Simulation summary

Formula & Symmetry & System & Theory & Result \\
\hline
L21 Co2FeGe & - & (110) face, 6.0-Å-thick slab & PBE & net spin moment 1.26 μB/atom \\
Li2SiO3 & Cmc21 & zinc-on-lithium substitution (Zn_{Li}), sublattice concentration 1/12 & revTPSS & computed widest gap in the density of states around E_F 4.122 eV; computed gap between the highest occupied and lowest unoccupied levels 0.000 eV \\
Lu & P63/mmc & - & PBE & density of electronic states g(E) within roughly 0.2 eV on either side of the Fermi level 1.735 states/eV per atom; average band velocity magnitude at E_F 2.938 10⁵ m/s \\
KO$_{3}$RbSn$_{2}$ & R-3m & neutral K-on-Rb antisite defect, +1% biaxial strain in the (0001) plane of the ordered structure, 28-atom supercell & PBE+D3(BJ) & computed widest gap in the density of states around E_F 1.060 eV; computed gap between the highest occupied and lowest unoccupied levels 1.060 eV \\